{"compound": "YMgIr", "space_group": "Pnma", "method": "r2SCAN", "mean net atomic charge of Y from Bader analysis [e]": 1.64, "mean net atomic charge of Mg from Bader analysis [e]": 1.48, "mean net atomic charge of Ir from Bader analysis [e]": -3.12}
{"compound": "La2Pd4Al3Ge", "space_group": "P-4m2", "method": "r2SCAN", "mean net atomic charge of La from Bader analysis [e]": 1.58, "mean net atomic charge of Pd from Bader analysis [e]": -1.80, "mean net atomic charge of Al from Bader analysis [e]": 1.42, "mean net atomic charge of Ge from Bader analysis [e]": -0.22}
{"compound": "VWNi6", "space_group": "Pmm2", "method": "r2SCAN", "mean net atomic charge of V from Bader analysis [e]": 1.18, "mean net atomic charge of W from Bader analysis [e]": 0.83, "mean net atomic charge of Ni from Bader analysis [e]": -0.34}
{"compound": "MgPdPtAu", "space_group": "Pmmm", "method": "r2SCAN", "mean net atomic charge of Mg from Bader analysis [e]": 1.65, "mean net atomic charge of Pd from Bader analysis [e]": -0.35, "mean net atomic charge of Pt from Bader analysis [e]": -0.76, "mean net atomic charge of Au from Bader analysis [e]": -0.54}